First-principles data

At the HISS level, Rh substituting for Ca in cubic CaSiO3 perovskite (Pm-3m) (1 in 8) (remark: doubtful) shows a calculated largest energy gap near the Fermi level of 4.074 eV.
At the MS-PBEl level, Ga<sub>Al</sub> in intermetallic V<sub>2</sub>Ir<sub>3</sub>Al (P4/mmm) (1 out of 4) (remark: doubtful: it includes the strain energy of another functional's geometry) shows a substitution energy of 0.96 eV.
According to r2SCAN, ScCoZn (P31m) has a N(E) within ~0.4 eV of E<sub>F</sub> of 0.734 states/eV per atom.
At the r2SCAN+D3(BJ) level, a sheet of VOBr2 (Immm) (1 layer) shows a largest local magnetic moment (spin contribution) of 0.907 Bohr magnetons.
At the PBEsol level, intermetallic Co<sub>2</sub>NiCu<sub>3</sub> (P3m1) shows a N(E) within ~0.2 eV of E<sub>F</sub> of 0.919 states/eV per atom, a spin polarization P close to the Fermi level of -62.31 %, a Hill shear modulus of 76.13 GPa, a polycrystalline Young's modulus (Hill) of 202.3 GPa, an elastic stiffness coefficient c<sub>11</sub> of 322.8 GPa and an elastic stiffness coefficient c<sub>12</sub> of 168.3 GPa.
At the PBEsol level, Cl substituting for N (site 1 of 4) in ZrTi6N7 (I4/mmm) (7.14% Cl) shows a N(E) within ~0.4 eV of E<sub>F</sub> of 0.432 states/eV per atom.
According to r2SCAN, cobalt nickel sulfide (CoNi<sub>5</sub>S<sub>8</sub>) (I-4m2) has a lattice parameter along the a axis of 6.617 Å and a unit-cell parameter c of 9.358 Å.
At the PBEsol level, intermetallic Rb<sub>2</sub>NiBi<sub>2</sub> (Cmcm) shows a heat of formation of -0.21 eV atom⁻¹.
According to HSE06, C<sub>N</sub> in titanium tantalum nitride (TiTaN) (P3m1) (1 out of 9) has a substitution energy of 1.26 eV.
At the r2SCAN level, In<sub>Ag</sub> (site 1 of 3) in strontium silver arsenide (SrAg<sub>6</sub>As<sub>2</sub>) (P4/mmm) (1 out of 24) shows a N(E) within ~0.4 eV of E<sub>F</sub> of 0.312 states/eV per atom.
According to PBEsol, a (001) surface slab of intermetallic Pd<sub>3</sub>AuSn (ca. 9 Å thick, in the ordered crystal's own setting) has an E<sub>vac</sub> − E<sub>F</sub> of 5.00 eV.
At the HSE06 level, the (101) surface of intermetallic FeCu<sub>2</sub>Al<sub>4</sub> (I4/mmm) (3.8 Å thick film) shows a N(E) within ~0.2 eV of E<sub>F</sub> of 0.361 states/eV per atom.